r2SCAN ΔSCF on HSE06 geometries predicts that a Hf atom (bonded to 6 O at 2.00 to 2.25 Å; 2.3 Å from the defect's centre; 4.0 Å into the monoclinic HfO2 from the interface) at an O vacancy (charge +2; 5.9 Å into the monoclinic HfO2 from the interface) in a stack of monoclinic HfO2(001) on amorphous SiO2 (remark: atoms' shifts narrowly missed their lab check; one small model of the interface; the frozen core made Hf's shifts 21% too large in test molecules) has a XPS binding-energy shift of Hf 4f from the same atom's defect-free value of 0.53 eV.
PBEsol ΔSCF on HSE06 geometries predicts that a Hf atom (bonded to 6 O at 2.01 to 2.24 Å; 2.5 Å from the defect's centre; 4.3 Å into the amorphous HfO2 from the interface) at an O vacancy (charge +2; 3.1 Å into the amorphous HfO2 from the interface) in a stack of amorphous InGaZn₄O₇ with an amorphous HfO₂ overlayer (remark: atoms' shifts narrowly missed their lab check; one small model of the interface; includes a wider rearrangement of the stack; the frozen core made Hf's shifts 21% too large in test molecules) has a XPS binding-energy shift of Hf 4f from the same atom's defect-free value of -0.12 eV, a Hf 4f core-level shift in the initial-state approximation, with respect to the same atom in the absence of the defect of -0.17 eV and a core-hole screening contribution to the Hf 4f shift with respect to the same atom in the absence of the defect of 0.05 eV.
PBEsol ΔSCF on HSE06 geometries gives a Hf atom (bonded to 6 O at 1.96 to 2.82 Å and 1 H at 1.98 Å; bonded to the added H; 1.3 Å into the orthorhombic Hf0.5Zr0.5O2 from the interface) at an O vacancy with added H (charge +1; 0.4 Å into the orthorhombic Hf0.5Zr0.5O2 from the interface) in a stack of o-Hf₀.₅Zr₀.₅O₂(100) on a-SiO₂ (remark: atoms' shifts narrowly missed their lab check; one small model of the interface; the alloy is an ordered stand-in; includes a wider rearrangement of the stack; the frozen core made Hf's shifts 21% too large in test molecules) a chemical shift of the Hf 4f line relative to its mean in defect-free orthorhombic Hf₀.₅Zr₀.₅O₂ of -0.03 eV, an initial-state part of the Hf 4f CLS referenced to the defect-free o-Hf₀.₅Zr₀.₅O₂ mean line of -0.10 eV and a Hf 4f final-state shift relative to the mean line of the defect-free orthorhombic Hf₀.₅Zr₀.₅O₂ interior of 0.07 eV.
r2SCAN ΔSCF gives the vacancy-indium pair (VO–InHf) in m-HfO₂ (charge -3, on the O site with 3 Hf at 2.04 to 2.14 Å, atom: Hf with 6 O at 2.12 to 2.26 Å, 2.0 Å from the defect) (remark: such values missed their lab check, which had only other elements; the frozen core may make Hf's shifts 10 to 20% too large) a ΔEB(Hf 4f) relative to the perfect crystal of -2.17 eV, an initial-state Hf 4f binding-energy shift with respect to the pristine crystal of -1.18 eV and a final-state term of the Hf 4f CLS (referenced to the defect-free bulk) of -0.99 eV.